With rVV10, we obtain for Hg4Te3Se [Pm] (remark: doubtful: the gap is so narrow that the bands may be crossed or inverted) a calculated band gap of 0.02 eV.